{"formula": "La2Y4Ge3O2", "sg": "I4/mmm", "xc": "r²SCAN", "average Bader charge of La [e]": 1.44, "average Bader charge of Y [e]": 1.68, "average Bader charge of Ge [e]": -2.19, "average Bader charge of O [e]": -1.50}